DFT (r2SCAN) predicts that C1 O2 Ti6 (No. 58) has an atomic volume of 12.4 Å^3/atom.
r2SCAN+rVV10 gives Ca2 Sb1 Zn1 (No. 38) an elastic stiffness C11 of 83.0 GPa, an elastic stiffness C12 of 25.1 GPa, an elastic stiffness C13 of 26.0 GPa, an elastic stiffness C22 of 78.5 GPa, an elastic stiffness C23 of 20.7 GPa and an elastic stiffness C33 of 90.3 GPa.